Simulation summary

## Mg2Zn3S2Te3 in Imm2
GGA-PBEsol results
ΔE_f: -0.69 eV/atom

## orthorhombic Ba2Au in Amm2
PET-OMat-S (machine-learned potential) results
remark: without LO-TO splitting
ω_max(Γ): 89 cm⁻¹

## Al4P3As in P-4m2
GGA-PBEsol results
frequency of the lowest Γ-point optical mode (negative values denote imaginary frequencies): 92.77 cm⁻¹
average high-frequency dielectric constant: 8.584
polarization-averaged long-wavelength refractive index: 2.930

## cubic ScCo4Zn in F-43m, +4.5% strain applied along the [111] axis
rev-vdW-DF2 results
near-Fermi-level density of states (DOS, window half-width ≈ 0.2 eV): 1.271 states/eV per atom
spin polarisation near the Fermi level: -64.00 %
maximum local spin moment: 1.257 μ_B
strain energy: 11.75 meV per atom
uniaxial normal stress (compression negative): 6.691 GPa

## rhombohedral CoNbO3 in R-3
GW (G0W0 from r2SCAN) results
calculated direct gap E_g,dir: 0.558 eV

## Ti6NiAs2 in P-62m
PET-OMat-S (machine-learned potential) results
elastic stiffness coefficient c44: 78.37 GPa
Hill-averaged Poisson ratio: 0.282
polycrystalline longitudinal sound velocity: 6.235 km s⁻¹
polycrystalline shear wave velocity: 3.435 km s⁻¹
Debye temperature (elastic): 454.5 K

## Na2LiPSe4 in I-4
r²SCAN results
hole conductivity effective mass (directional harmonic mean): 0.954 mₑ

## tetragonal Ir2ZnGa in P4/mmm, lattice parameters set to Ir2ZnAl values
HISS+SOC results
near-Fermi-level density of states (DOS, window half-width ≈ 0.2 eV): 0.171 states/eV per atom
average Fermi velocity: 11.25 10⁵ m/s